First-principles data

interstitial Cl in a-InGaZnO4 cooled at a rate of 3 K ps⁻¹, at a site where it rests at charge -1 as a chloride ion, with Cl bonded to Ga at 2.47 Å, In at 2.55 Å, Zn at 2.75 Å, Fermi level at the conduction band minimum, against ½Cl2
functional: HSE06 (relaxed in HSE06)
remark: a learned potential made the glass; not checked against measurements; one site in one model; includes a lasting rearrangement of the glass
formation energy of the defect in the -1 charge state: -0.67 eV

Ru(Me-amd)(CO) adsorbed on Ru(0001) precovered with 9.8 O per nm², 1.02 nm² cell, Me-amd: N,N'-dimethylacetamidinate
functional: r²SCAN+rVV10//rev-vdW-DF2
remark: the same calculation in rev-vdW-DF2 missed its lab check on clean surfaces
E_form (ref. Ru(s), CH4(g), NH3(g), H2O(g), H2(g)): 6.59 eV